[DFT (r2SCAN)] Ti₂Mn₃Sb₂ [#160]: magnetic polarization J = 0.64 T, spin polarisation P(EF) = -75 %
[r2SCAN+rVV10] Rb₂AgGdCl₆ [#225]: magnetic polarization J = 0.27 T
[r2SCAN+U] AgNiRuF₆ [#163]: magnetic polarization J = 0.28 T
[DFT (r2SCAN)] CrV2Te4 [C2/m]: magnetic polarization J = 0.54 T, spin polarisation P(EF) = 99 %
[r2SCAN+U] NaIn₂VF₆ [#166]: magnetic polarization J = 0.15 T
[DFT (r2SCAN)] Ti₄CrCo₃ [#123]: magnetic polarization J = 0.11 T, spin polarisation P(EF) = 63 %
[DFT (r2SCAN)] Ni₃Pt₂Cu₂ [#12]: magnetic polarization J = 0.35 T, spin polarisation P(EF) = -69 %
[DFT (r2SCAN)] VFe₃Pt₄ [#51]: magnetic polarization J = 0.91 T, spin polarisation P(EF) = -33 %
[r2SCAN+U] TlIn2NpI6 [R3]: magnetic polarization J = 0.097 T
[r2SCAN+U] FrCr(SeO4)2 [R-3]: magnetic polarization J = 0.17 T
[r2SCAN+rVV10] Tl₄CeY₃S₈ [#166]: magnetic polarization J = 0.028 T
[DFT (r2SCAN)] NaCu(CO3)2 [R-3]: magnetic polarization J = 0.23 T
[DFT (r2SCAN)] Ti₂CoGa₃ [#194]: magnetic polarization J = 0.37 T, spin polarisation P(EF) = 9 %
[DFT (r2SCAN)] Sc2HfCo9 [R-3m]: magnetic polarization J = 0.88 T, spin polarisation P(EF) = -62 %
[DFT (r2SCAN)] Fe₃Ni [#166]: magnetic polarization J = 2.29 T, spin polarisation P(EF) = -49 %
[DFT (r2SCAN)] La₅Sc₄Ag₄ [#87]: magnetic polarization J = 0.096 T, spin polarisation P(EF) = -17 %
[DFT (r2SCAN)] CoRh₂Zn [#225]: magnetic polarization J = 0.85 T, spin polarisation P(EF) = -81 %
[r2SCAN+rVV10] Cs₂OsCl₆ [#225]: magnetic polarization J = 0.090 T
[DFT (r2SCAN)] RbSn(SO₄)₂ [#147]: magnetic polarization J = 0.063 T
[r2SCAN+rVV10] K₃CeBi₂Te₆ [#12]: magnetic polarization J = 0.026 T
[DFT (r2SCAN)] V₁₂FeGa₃ [#47]: magnetic polarization J = 0.12 T, spin polarisation P(EF) = -12 %
[DFT (r2SCAN)] D03 Fe₃Al: magnetic polarization J = 1.79 T, spin polarisation P(EF) = -71 % [measured: saturation magnetisation = 1.1 T (293 K)]
[DFT (r2SCAN)] CuZn₁₁Mo₁₂O₄₈ [#1]: magnetic polarization J = 0.011 T
[DFT (r2SCAN)] BaSr12 [I4/m]: magnetic polarization J = 0.038 T, spin polarisation P(EF) = -8 %